DFT results

- La2Ag6Zn3 (P-62m, no. 189): DFT (r2SCAN) average La Bader charge 1.51 e, average Ag Bader charge -0.42 e, average Zn Bader charge -0.17 e
- barium peroxide (C2/c, no. 15): DFT (r2SCAN) average Ba Bader charge 1.60 e, average O Bader charge -0.80 e
- Ba2Pt4InGe3 (P-4m2): DFT (r2SCAN) average Ba Bader charge 1.30 e, average Pt Bader charge -1.00 e, average In Bader charge 0.61 e, average Ge Bader charge 0.26 e
- PrMnO3 (Pnma): r2SCAN+U average Pr Bader charge 2.22 e, average Mn Bader charge 1.80 e, average O Bader charge -1.34 e
- Ta3RhBe8 (P3m1, no. 156): DFT (r2SCAN) average Ta Bader charge 0.16 e, average Rh Bader charge -1.97 e, average Be Bader charge 0.19 e
- AgAu3Al (P2_1/c, no. 14): DFT (r2SCAN) average Ag Bader charge 0.17 e, average Au Bader charge -0.71 e, average Al Bader charge 1.97 e
- Nd3MnAlS7 (P6_3, no. 173): DFT (r2SCAN) average Nd Bader charge 1.99 e, average Mn Bader charge 1.21 e, average Al Bader charge 2.36 e, average S Bader charge -1.36 e
- ScTi2Mn9 (R-3m, no. 166): DFT (r2SCAN) average Sc Bader charge 1.56 e, average Ti Bader charge 1.17 e, average Mn Bader charge -0.43 e
- LiTaO3 (Pnma): DFT (r2SCAN) average Li Bader charge 0.90 e, average Ta Bader charge 2.97 e, average O Bader charge -1.29 e
- LiSr2(CN2)I3 (Fd-3m, no. 227): DFT (r2SCAN) average Li Bader charge 0.90 e, average Sr Bader charge 1.61 e, average C Bader charge 1.73 e, average N Bader charge -1.68 e, average I Bader charge -0.83 e
- K2LiInP2 (Ibam): r2SCAN+rVV10 average K Bader charge 0.75 e, average Li Bader charge 0.87 e, average In Bader charge 0.76 e, average P Bader charge -1.57 e
- Cu6TiGeSe8 (F-43m, no. 216): DFT (r2SCAN) average Cu Bader charge 0.47 e, average Ti Bader charge 1.66 e, average Ge Bader charge 0.94 e, average Se Bader charge -0.68 e
- NbRhS4 (Pmn21): r2SCAN+rVV10 average Rh Bader charge 0.49 e, average Nb Bader charge 1.96 e, average S Bader charge -0.61 e
- KHgBC3N3Cl (P21/c): DFT (r2SCAN) average K Bader charge 0.90 e, average Hg Bader charge 0.44 e, average B Bader charge 1.76 e, average C Bader charge 0.53 e, average N Bader charge -1.37 e, average Cl Bader charge -0.58 e
- Li4Cu3Cr3Sb2O16 (Cm, no. 8): r2SCAN+U average Li Bader charge 0.89 e, average Cu Bader charge 1.37 e, average Cr Bader charge 1.93 e, average Sb Bader charge 3.03 e, average O Bader charge -1.22 e
- PdAu2F6 (P-1, no. 2): r2SCAN+rVV10 average Pd Bader charge 1.24 e, average Au Bader charge 1.12 e, average F Bader charge -0.58 e